Computed values

We ran HSE06 hybrid DFT on monoclinic Rb12GaGe4NbS18 [Cm] and found that its computed band gap is 1.48 eV.
When monoclinic Pb2FeSb [C2/m] is calculated with r2SCAN+rVV10, the density is 9.05 g/cm³, the energy above competing phases is 67 meV/atom, the cohesive energy is 3.44 eV/atom and the states at Fermi level is 0.39 per eV per atom.
We ran r2SCAN meta-GGA on orthorhombic Mn2BaN2 [Immm] and found that its shear modulus is 50 GPa and its Young's modulus is 126 GPa.
We ran r2SCAN meta-GGA on trigonal WTiMgO6 [P3] and found that its bulk modulus is 162 GPa.
We ran r2SCAN+U on monoclinic V5O12 [P2_1/c] and found that its bulk modulus is 48 GPa.
When monoclinic H3O2Fe2As4F25 [C2/m] is calculated with r2SCAN+U+rVV10, the bulk modulus is 16 GPa.
When monoclinic PtCa2GeP4 [P2] is calculated with the learned potential PET-MAD, at its own relaxed structure and not DFT's, the volume in a learned potential, at its own relaxed structure is 19.92 Å³ per atom, the formation energy in a learned potential, at its own relaxed structures is -0.653 eV per atom and the energy above rivals in a learned potential, at its own relaxed structures is 300 meV per atom.
When Mn3CoSb5 [P63/mmc] is calculated with r2SCAN+rVV10, the volume is 21.1 Å³/atom.
We ran r2SCAN meta-GGA on the rhombohedral HfAlScMgO6 (01-12) surface [R3] (remark: may be polar) and found that its surface energy is 1.70 J/m2.
When the monoclinic CuIr3Hf4 (011) surface [Pm] is calculated with r2SCAN meta-GGA, the surface energy is 2.09 J/m2.
When orthorhombic Mo2MgB2 [Cmmm] is calculated with r2SCAN meta-GGA, the shear modulus is 127.6 GPa and the Young's modulus is 309 GPa.
When triclinic SnSF2 [P-1] is calculated with r2SCAN+rVV10, the formation energy is -1.87 eV/atom.
When trigonal CaKCl3F18 [P3] is calculated with r2SCAN meta-GGA, the formation energy is -1.28 eV/atom.
When BaAlSn3 [C2/m] is calculated with r2SCAN meta-GGA, the formation energy is -0.42 eV/atom.
When orthorhombic GaZnTe2I [C222_1] is calculated with HSE06 hybrid DFT, the computed band gap is 1.89 eV.
We ran r2SCAN+rVV10 on orthorhombic InCr2As3 [Immm] (remark: the magnetic order is undecided) and found that its largest atomic moment is 3.13 μB, its magnetisation is 0.64 T, its size of the spin polarisation at Fermi level is 59 % and its lead of parallel spins over the best other order is 3 meV per magnetic atom.